Calculated properties

| crystal | space group | system | theory | remark | isotropic ¹¹B hyperfine coupling constant [MHz] | ¹¹B anisotropic hyperfine constant b (A∥ = a + 2b) [MHz] | boron-11 quadrupole coupling constant (QCC) [MHz] | site spin magnetisation (Voronoi-cell integration) [electrons] |
|---|---|---|---|---|---|---|---|---|
| BN | F-43m | O on N's site next to a vacancy of B, charge +1, spin 3/2, about C3v symmetry, nucleus: B with 4 N at 1.53 to 1.57 Å, 1.53 Å from the atom with the most spin, mean of 6 alike | PBEsol on HSE06 geometries | a state with opposed spins is lower; not HSE06's ground state | -4.75 | 0.85 | 0.28 | 0.001 |